According to r²SCAN, orthorhombic CaFe5Si3 (Cmcm) has an average volume per atom of 14.6 A^3/atom.
At the HSE06 level, monoclinic Li4FeW3O12 (P2) shows a size of the largest magnetic moment inside any iron atomic sphere of 3.44 μB.
According to r²SCAN, tetragonal Sc6Ga2CO (P4/mmm) has an imaginary dielectric function ε2 (interband only) at 3 eV of 13 and an imaginary dielectric function ε2 (interband only) at 5 eV of 9.3.
At the r²SCAN+rVV10 level, Rb6Au3ICl2 (C2/m) shows a ⟨V_Bader⟩(Rb) of 29.4 Å^3, a ⟨V_Bader⟩(Au) of 52.1 Å^3, a ⟨V_Bader⟩(I) of 58.5 Å^3 and a ⟨V_Bader⟩(Cl) of 41.8 Å^3.
At the r²SCAN level, monoclinic Sc2W2C3 (C2/m) shows an imaginary dielectric function ε2 (interband only) at 0.5 eV of 36, an imaginary dielectric function ε2 (interband only) at 0.75 eV of 42, an imaginary dielectric function ε2 (interband only) at 1 eV of 37, an imaginary dielectric function ε2 (interband only) at 1.25 eV of 25, an imaginary dielectric function ε2 (interband only) at 1.5 eV of 20 and an imaginary dielectric function ε2 (interband only) at 2 eV of 15.
At the r²SCAN level, ScMn3Rh4 (Im-3m) shows a Fermi-level density of states of 0.66 per eV per atom.
According to r²SCAN, rhombohedral Hf2ZrTaCo8 (R3m) has a number of electrons in occupied 5d states per Hf atom of 3.2, a hafnium 5d band centre (filled states only, Fermi level at zero) of -2.83 eV, a number of electrons in occupied 4d states per Zr atom of 3.2, a zirconium 4d band centre (filled states only, Fermi level at zero) of -2.76 eV, a number of electrons in occupied 5d states per Ta atom of 4.1 and a tantalum 5d band centre (filled states only, Fermi level at zero) of -2.63 eV.
According to r²SCAN, YMgIn (P63/mmc) has a resistivity × MFP, worst axis of 37.3 ×10⁻¹⁶ Ω m².
At the r²SCAN level, rhombohedral ordered NaIn0.75Al0.25Se2 (R-3m) shows an E_form of -1.04 eV atom⁻¹.
According to r²SCAN, monoclinic Ca3Zn3Al (C2/m) has an absorption cross section per unit volume of a small sphere in water from 400 to 700 nm of 30 μm²/μm³ and an absorption cross section per unit volume of a small sphere in water from 700 to 1350 nm of 4.7 μm²/μm³.
According to r²SCAN, tetragonal La5Cu2Al (I4/mcm) has a principal component of the electric field gradient at the copper site of -4.25 ×10²¹ V/m², a η of the EFG at Cu of 0.31, a Cu NQCC (absolute value) of 22.6 MHz, a frequency of the uppermost Cu NQR line of 11.5 MHz, a principal component of the electric field gradient at the aluminum site of -0.22 ×10²¹ V/m² and a η of the EFG at Al of 0.00.
According to r²SCAN, monoclinic LaBS3 (C2/m) has a ⟨V_Bader⟩(La) of 21.1 Å^3, a ⟨V_Bader⟩(B) of 3.6 Å^3 and a ⟨V_Bader⟩(S) of 24.5 Å^3.
According to r²SCAN, tetragonal LaInSn2 (P4/mmm) has a ⟨V_Bader⟩(La) of 23.2 Å^3, a ⟨V_Bader⟩(In) of 26.6 Å^3 and a ⟨V_Bader⟩(Sn) of 30.0 Å^3.
According to r²SCAN, hexagonal Ba2Pd6P3 (P-62m) has a mass per unit volume of 7.68 g/cm³.
According to r²SCAN+rVV10, trigonal BaSc2P2 (P-3m1) has a barium 5d density of states at the Fermi energy per eV per barium atom of 0.74, a scandium 3d density of states at the Fermi energy per eV per scandium atom of 0.80 and a phosphorus 3p density of states at the Fermi energy per eV per phosphorus atom of 0.034.
According to r²SCAN shifted to the HSE06 gap, cubic Cs2KRhF6 (Fm-3m) has a photon energy hν at the 10 per micron onset of direct absorption of 8.00 eV, a direct optical absorption coefficient α at λ = 589 nm of 0.00 per μm and a photovoltaic efficiency limit of a 0.5 μm film from direct optical transitions of 0.0 %.